When Nb2PtAl3 (Cmmm) is calculated with PBEsol+DMFT, the largest lasting moment of a d shell in the paramagnet is 0.081 μB, the largest instantaneous moment of a d shell is 1.726 μB and the mass enhancement of the quasiparticles is 1.095.
When Co2NiPt3Cu6 (C2/m) is calculated with PBEsol+DMFT, the largest lasting moment of a d shell in the paramagnet is 1.513 μB, the largest instantaneous moment of a d shell is 1.836 μB and the mass enhancement of the quasiparticles is 4.521.
We ran PBEsol+DMFT on PdPbCl6 (R-3m) and found that its largest lasting moment of a d shell in the paramagnet is 0.025 μB and its largest instantaneous moment of a d shell is 1.065 μB.
When Cr7Al2 (P-3m1) is calculated with PBEsol+DMFT, the largest lasting moment of a d shell in the paramagnet is 0.389 μB, the largest instantaneous moment of a d shell is 2.049 μB and the mass enhancement of the quasiparticles is 1.318.